Ti-W-Ru compound Ti₅WRu₄ (P4/mmm, No. 123)
functional: r2SCAN
energy of formation: -0.67 eV/atom

BaAu3Tl3 (Pmmn)
functional: SevenNet-l3i5 (machine-learned potential)
energy of formation: -0.33 eV/atom

CsRbVF₂Br₄ (I4̄m2, No. 119)
functional: PBEsol
energy of formation: -1.94 eV/atom

Pd2Cd3In3 (Amm2)
functional: PBEsol
remark: doubtful: it relaxed to a cell whose proportions differ from the given one's by over 8%
energy of formation: -0.28 eV/atom